Computed values

| Crystal | Space group | System | Theory | Remark | Result |
|---|---|---|---|---|---|
| B4N3P | R-3m | sheet, 1 layer | HSE06@PBE | doubtful | ionization energy 6.6 eV |
| ordered ZnS0.5Se0.5 | P3m1, trigonal | Al substituting for Zn (next to 1 S and 3 Se), on 1 of 18 sublattice sites | BLYP | doubtful: it includes the strain energy of another functional's geometry | substitution energy 0.4 eV |
| AlRu3 | Immm, orthorhombic | - | SevenNet-l3i5 (machine-learned potential) | doubtful: it relaxed to a cell whose proportions differ from the given one's by over 8% | lowest Γ-point phonon frequency excluding acoustic modes (imaginary reported as negative) -26.63 cm^-1 |
| wurtzite GaSb | - | Ge substituting for Ga, with 25% germanium | LDA (VWN) | - | calculated gap between the highest occupied and lowest unoccupied levels 0.000 eV |